Computed values

crystal	space group	case	functional	remark	substitution energy [eV]
Ca2 Ga3 In1 Zn4	C222, No. 21	Sn<sub>Zn</sub> (site 1 of 3), sublattice concentration 1/12	optB88-vdW	doubtful: it includes the strain energy of another functional's geometry	0.4
Ag1 Al1 O2	P6<sub>3</sub>/mmc, No. 194	vanadium incorporated on the Ag sublattice, sublattice concentration 1/8	MS0	doubtful: it includes the strain energy of another functional's geometry	0.1
Ag3 La4 Pd1	P4/mmm, No. 123	Cd<sub>Pd</sub>, sublattice concentration 1/4	HSE	-	1.0
Mg2 Pd3 Y1	P4/mmm, No. 123	Ca<sub>Y</sub>, sublattice concentration 1/4	MS0	doubtful: it includes the strain energy of another functional's geometry	0.7
β-NaFeO2-type MgSiN<sub>2</sub>	-	Ca<sub>Mg</sub>, sublattice concentration 1/8	r²SCAN	doubtful: the cell isn't fully relaxed	0.3
Fe2 Si1	P-3m1, No. 164	Pd<sub>Fe</sub> (next to 2 Fe and 6 Si), sublattice concentration 1/24	r²SCAN	doubtful: it includes the strain energy of another functional's geometry	-0.2
WZ InAs	-	Li<sub>In</sub>, sublattice concentration 1/18	PET-OMat-S (machine-learned potential)	-	0.7
As3 Ga4 In2 P3	P1, No. 1	Sn<sub>In</sub> (next to 2 As and 2 P), sublattice concentration 1/4	HSE	doubtful: it includes the strain energy of another functional's geometry	1.5